Calculated properties

Formula	Symmetry	Case	Method	Remark	Result
ordered Mg0.5Zn0.5O	Pmc21	Cr_{Zn} defect, atomically ordered alloy	DD-RSH-CAM	this method missed its lab check on levels	free-to-bound emission linewidth at 300 K (electron capture in charge state +2) 0.94 eV
ordered AlSb0.5As0.5	P-4m2	Ni_{i} defect, atomically ordered alloy	HSE06 hybrid DFT	a lower state may be missing; this method missed its lab check on levels	free-to-bound emission linewidth at 300 K (electron capture in charge state +1) 0.27 eV
HfSiO4	I41/amd	interstitial Ni	HSE06 hybrid DFT	a lower state may be missing; this method missed its lab check on levels	free-to-bound emission linewidth at 300 K (electron capture in charge state +2) 0.80 eV
ordered Mg0.125Zn0.875Se	F-43m	K_{Mg} defect, atomically ordered alloy	HSE06 hybrid DFT	a charge may not be stable; not checked against measurements	free-to-bound emission linewidth at 300 K (electron capture in charge state 0) 0.29 eV
MgZnSe2	P-4m2	Re on Zn's site, an ordered alloy	HSE06 hybrid DFT	-	free-to-bound emission linewidth at 300 K (electron capture in charge state +2) 0.30 eV
MgZn3Se4	P-43m	Ge on Mg's site, an ordered alloy	DD-RSH-CAM	a charge may not be stable	photoluminescence linewidth at 300 K for recombination of a valence-band hole with the defect in charge state +1 0.46 eV
alpha-beryllium monoxide	-	Re_{Be} defect	HSE06 hybrid DFT	-	photoluminescence linewidth at 300 K for recombination of a valence-band hole with the defect in charge state 0 0.85 eV
InAlP2	P-4m2	Pt on In's site	HSE06 hybrid DFT	-	free-to-bound emission linewidth at 300 K (electron capture in charge state 0) 0.25 eV
ordered Mg0.75Cd0.25Te	P-43m	Bi_{Te} defect, atomically ordered alloy	HSE06 hybrid DFT	not checked against measurements	free-to-bound emission linewidth at 300 K (electron capture in charge state 0) 0.38 eV
Al8SbAs7	F-43m	vanadium (V, which isn't a vacancy) on Al's site, an ordered alloy, on the 16e site with 3 As + 1 Sb neighbours at a mean 2.49 Å	HSE06 hybrid DFT	this method missed its lab check on levels	photoluminescence linewidth at 300 K for recombination of a valence-band hole with the defect in charge state -1 0.25 eV
tetragonal perovskite lead(II) titanate	-	Mn_{i} defect	DD-RSH-CAM	a lower state may be missing; this method missed its lab check on levels	photoluminescence linewidth at 300 K for recombination of a valence-band hole with the defect in charge state +2 0.48 eV
rutile tin(IV) oxide	-	Pt_{Sn} defect	DD-RSH-CAM	a charge may not be stable	free-to-bound emission linewidth at 300 K (electron capture in charge state +1) 0.66 eV
ordered GeSe0.25S0.75	P-1	Bi_{Se} defect, atomically ordered alloy	HSE06 hybrid DFT	a charge may not be stable; not checked against measurements	free-to-bound emission linewidth at 300 K (electron capture in charge state 0) 0.28 eV
ferroelectric lithium metatantalate	-	Ag_{i} defect	HSE06 hybrid DFT	a lower state may be missing; a less sure level; a charge may not be stable; the guest may have taken a host atom's site; this method missed its lab check on levels	free-to-bound emission linewidth at 300 K (electron capture in charge state +2) 0.75 eV
luzonite Ga0.75Al0.25As	P-43m	Ti_{Ga} defect, atomically ordered alloy	DD-RSH-CAM	this method missed its lab check on levels	photoluminescence linewidth at 300 K for recombination of a valence-band hole with the defect in charge state -1 0.20 eV
rhombohedral barium metatitanate	-	Li_{i} defect	DD-RSH-CAM	a lower state may be missing; not converged with the cell's size; this method missed its lab check on levels	photoluminescence linewidth at 300 K for recombination of a valence-band hole with the defect in charge state 0 0.77 eV
Al3N4Y	Cm	Ag_{Y} defect, atomically ordered alloy	DD-RSH-CAM	-	free-to-bound emission linewidth at 300 K (electron capture in charge state 0) 0.50 eV